{"compound": "wurtzite CdSe", "space_group": "P63mc", "system": "K on Cd's site", "method": "DFT-HSE06", "remark": "this charge state isn't settled", "dNN(K–Se) at q = +1 [angstrom]": 3.04, "distance of the K atom from the lattice site, charge +1 [angstrom]": 2.07}